| compound | system | functional | result |
|---|---|---|---|
| atomic nitrogen adsorbed on molybdenum (110) with PF3 preadsorbed at 3.6 per nm² | 1.12 nm² cell | rev-vdW-DF2 | net Bader charge of the adsorbate -1.19 e; adsorption-induced work function change 0.20 eV; top harmonic vibrational frequency of the adsorbed species 561 cm-1 |
| cyclo[CCCH2CH2CCHCH2CH2](ads) on Ir(100) | - | rev-vdW-DF2 | net Bader charge of the adsorbate -0.45 e; Δφ on adsorption at 1.19 nm² per adsorbate -1.20 eV; top harmonic vibrational frequency of the adsorbed species 2997 cm-1 |